Computed values

PBEsol (partly with r²SCAN force constants) + T-matrix and Boltzmann transport gives substitutional La on the Si site in 3C-silicon carbide (1 × 10²⁰ cm⁻³ neutral defects, each with 1 unpaired spin) (remark: the same calculation in r2SCAN missed its lab check; leaves out scattering by the defect's spin or reorientation; may not be converged in the phonon mesh; from a small supercell, whose images affect the defect strongly; sensitive to a small gap between the defect's levels) a phonon thermal conductivity at 200 K of 131 W m-1 K-1, a phonon thermal conductivity at 400 K of 105 W m-1 K-1 and a phonon thermal conductivity at 600 K of 82.5 W m-1 K-1.